First-principles data

GaIrFeV (F-43m) / r²SCAN / unscreened plasma energy of the conduction electrons: 2.63 eV / energy of the lowest-lying plasmon: 20.10 eV / fraction of incident sunlight absorbed by an opaque specimen: 43 % / fraction of daylight transmitted by a 10-nm-thick film: 19 % / average imaginary part of the interband relative permittivity (800–2500 nm): 40
cobalt monogermanide (P6/mmm) / r²SCAN / unscreened plasma energy of the conduction electrons: 5.05 eV / smallest principal Drude plasma energy ħω_p: 2.33 eV / energy of the lowest-lying plasmon: 18.88 eV / LSPR quality factor −ε′/ε″ (λ = 633 nm): 0.14 / fraction of incident sunlight absorbed by an opaque specimen: 44 % / fraction of daylight transmitted by a 10-nm-thick film: 38 %
LaNi2Ga3 (P6/mmm) / r²SCAN / unscreened plasma energy of the conduction electrons: 5.27 eV / smallest principal Drude plasma energy ħω_p: 4.96 eV / energy of the lowest-lying plasmon: 14.26 eV / LSPR quality factor −ε′/ε″ (λ = 633 nm): 0.20 / fraction of incident sunlight absorbed by an opaque specimen: 43 % / fraction of daylight transmitted by a 10-nm-thick film: 33 %
CoFeZrSc (P4mm) / r²SCAN / unscreened plasma energy of the conduction electrons: 3.67 eV / smallest principal Drude plasma energy ħω_p: 3.04 eV / energy of the lowest-lying plasmon: 13.79 eV / fraction of incident sunlight absorbed by an opaque specimen: 45 % / fraction of daylight transmitted by a 10-nm-thick film: 25 % / bandwidth of hyperbolic dispersion: 0.00 eV
Ga3In2Pd (P63/mmc) / r²SCAN / unscreened plasma energy of the conduction electrons: 7.11 eV / smallest principal Drude plasma energy ħω_p: 5.68 eV / energy of the lowest-lying plasmon: 12.85 eV / LSPR quality factor −ε′/ε″ (λ = 633 nm): 1.3 / fraction of incident sunlight absorbed by an opaque specimen: 18 % / fraction of daylight transmitted by a 10-nm-thick film: 12 %
Pt2IrSc5 (Pbam) / r²SCAN / unscreened plasma energy of the conduction electrons: 2.30 eV / smallest principal Drude plasma energy ħω_p: 2.01 eV / energy of the lowest-lying plasmon: 12.25 eV / LSPR quality factor −ε′/ε″ (λ = 633 nm): 0.04 / fraction of incident sunlight absorbed by an opaque specimen: 47 % / fraction of daylight transmitted by a 10-nm-thick film: 31 %
Nb3Pt2N (P4132) / r²SCAN / unscreened plasma energy of the conduction electrons: 2.26 eV / energy of the lowest-lying plasmon: 13.23 eV / fraction of incident sunlight absorbed by an opaque specimen: 38 % / fraction of daylight transmitted by a 10-nm-thick film: 17 % / average imaginary part of the interband relative permittivity (800–2500 nm): 62
NiCo2 (Immm) / r²SCAN / unscreened plasma energy of the conduction electrons: 7.16 eV / smallest principal Drude plasma energy ħω_p: 6.75 eV / energy of the lowest-lying plasmon: 12.05 eV / LSPR quality factor −ε′/ε″ (λ = 633 nm): 0.51 / fraction of incident sunlight absorbed by an opaque specimen: 28 % / fraction of daylight transmitted by a 10-nm-thick film: 21 %
Ca2AgSb2 (C2/m) / r²SCAN+rVV10 / unscreened plasma energy of the conduction electrons: 1.72 eV / smallest principal Drude plasma energy ħω_p: 0.83 eV / energy of the lowest-lying plasmon: 12.73 eV / fraction of incident sunlight absorbed by an opaque specimen: 55 % / fraction of daylight transmitted by a 10-nm-thick film: 37 % / bandwidth of hyperbolic dispersion: 0.00 eV
Sc8AsP3Te4 (R-3m) / r²SCAN / unscreened plasma energy of the conduction electrons: 3.50 eV / smallest principal Drude plasma energy ħω_p: 2.14 eV / energy of the lowest-lying plasmon: 17.18 eV / fraction of incident sunlight absorbed by an opaque specimen: 61 % / fraction of daylight transmitted by a 10-nm-thick film: 44 % / bandwidth of hyperbolic dispersion: 0.39 eV
ZnHf4P (I422) / r²SCAN / unscreened plasma energy of the conduction electrons: 3.05 eV / smallest principal Drude plasma energy ħω_p: 2.83 eV / energy of the lowest-lying plasmon: 18.51 eV / fraction of incident sunlight absorbed by an opaque specimen: 46 % / fraction of daylight transmitted by a 10-nm-thick film: 31 % / bandwidth of hyperbolic dispersion: 0.00 eV
CuTbAs2 (P4/nmm) / r²SCAN / unscreened plasma energy of the conduction electrons: 5.33 eV / smallest principal Drude plasma energy ħω_p: 1.24 eV / energy of the lowest-lying plasmon: 17.12 eV / fraction of incident sunlight absorbed by an opaque specimen: 46 % / fraction of daylight transmitted by a 10-nm-thick film: 38 % / bandwidth of hyperbolic dispersion: 0.97 eV